When a 2-atom Au cluster on a θ-TaN(0001) slab whose next N plane is replaced entirely by NH (unreacted on the surface) is calculated with RPBE (remark: the same calculation in r2SCAN+rVV10 missed its lab check; an idealized termination), the energy of the heaped or upright form less the flat-lying form is -0.10 eV.

We ran HSE06 on interstitial hydrogen in amorphous indium gallium zinc oxide (In:Ga:Zn = 1:1:2) (mean over 3 sites with 3 Zn around the hydroxyl's O, Fermi level at the conduction band minimum, against ½H2) (remark: a learned potential made the glass; not checked against measurements) and found that its energy required to form the defect in charge state +1 is -0.82 eV.

We ran HISS on substitutional Cl at the O site in amorphous InGaZnO4 (site: O, original neighbors: In 2.06 Å, Zn 2.16 Å, In 2.21 Å, In 2.24 Å) (remark: a learned potential made the glass; not checked against measurements; one site in one model; the ion has left its site, so it's more like an interstitial near a neutral vacancy; includes a lasting rearrangement of the glass) and found that its (+/−) level's depth below the conduction band minimum is -0.11 eV.

When gaseous GaCl3(PH3) (name: trichloro(phosphine)gallium) is calculated with B2GP-PLYP-D3(BJ)//ωB97X-D3(BJ) (remark: not checked against measurements), the IP_vert is 10.80 eV, the adiabatic electron affinity (anion is a weakly bound complex of fragments) is 1.27 eV and the anion vertical detachment energy (anion consists of loosely bound fragments) is 3.32 eV.